{"compound": "BeTe0.969S0.031", "space_group": "F-43m, #216", "system": "random solid solution", "method": "HSE", "calculated energy gap including spin-orbit interaction [eV]": 2.41, "calculated bowing constant of the band gap [eV]": 1.70}
{"compound": "Sn2ZnO5", "space_group": "Cmcm, #63", "system": "(110) surface, 2 O termination above O", "method": "r²SCAN", "perpendicular relaxation of the outermost oxygen atoms away from the slab's central plane [angstrom]": -0.03}
{"compound": "Tl2HfSe3", "space_group": "P21/m", "system": "interstitial Hf, in the growth that favours it most", "method": "r2SCAN+rVV10 with HSE06 band edges", "remark": "further charges may be stable", "defect formation energy with E_F halfway between the VBM and CBM [eV]": 3.06}
{"compound": "Bi2PdRuHf2", "space_group": "I-42d, #122", "system": "electron self-trapping", "method": "r²SCAN", "remark": "no self-trapped carrier was found", "E_trap [eV]": 0.00}
{"compound": "CaBa2Te3", "space_group": "P-3m1, #164", "system": "(10-10) surface, BaTe termination above CaTe, from the bulk band edges", "method": "r2SCAN+rVV10", "E_vac − E_CBM [eV]": 3.23}
{"compound": "D019 Co3W", "system": "dilute limit of Ag doping", "method": "r²SCAN", "remark": "it replaces Co", "solution energy referenced to the solute chemical potential at saturation [eV]": 1.96, "ΔV [Å³ per solute atom]": 7.0}
{"compound": "zincblende gallium antimonide", "system": "Cl interstitial migration, charge state -1", "method": "RPA+ on r2SCAN's orbitals", "remark": "not checked against measurements", "E_mig for diffusion in three dimensions [eV]": 1.09}
{"compound": "In5La3", "space_group": "Cmcm, #63", "system": "neutral La-site vacancy, La-rich growth conditions, 4c site at fractional coordinates (0, 0.14, 0.25)", "method": "r²SCAN", "formation energy [eV]": 2.83}
{"compound": "AlSnSbO6", "space_group": "P-31c", "system": "Sb on Sn's site, in the growth that favours it most", "method": "r2SCAN with HSE06 band edges", "remark": "further charges may be stable", "formation energy at the VBM for charge state +1 [eV]": -2.60, "formation energy at the VBM for charge state -1 [eV]": 4.53}
{"compound": "O3-RhNaO2", "method": "r2SCAN with HSE06 band edges", "remark": "only lower bounds", "Fermi-level limit for hole doping measured upward from the top of the valence band [eV]": -2.42, "depth of the n-type pinning level below E_C [eV]": 1.08}
{"compound": "Sr2CaO3", "space_group": "P-3m1", "method": "r²SCAN", "ΔE_f [eV per atom]": -3.03}
{"compound": "Zr5Sb3", "space_group": "Pnma, #62", "system": "(001) surface, a half-occupied layer of Sb termination above Zr", "method": "r²SCAN", "workfunction [eV]": 3.81}